hybrid DFT (HSE06) run on ScAgZn2 (F-43m), neutral Zn vacancy (next to 4 Sc and 4 Zn), 32-atom cell, from the pure elements (remark: doubtful: it includes the strain energy of another functional's geometry) finished: formation enthalpy = 0.82 eV